First-principles data

ordered Ba0.6Sr0.4TiO3 (space group C2/m, #12) / r²SCANh (remark: of the electrons alone, at long wavelengths) / refractive index: 2.34 / birefringence: 0.00246 [measured: Ba0.6Sr0.4TiO3 (alloy, Pm-3m): refractive index 2.25 (film, at 800 nm, Mn-doped)]